DFT results

Compound  Space group  Theory  Density [g/cm³]  Energy above competing phases [meV/atom]  Cohesive energy [eV/atom]  States at Fermi level [per eV per atom]
Ta5AuC4  P63/mmc, #194  r²SCAN  15.17  39  7.97  0.49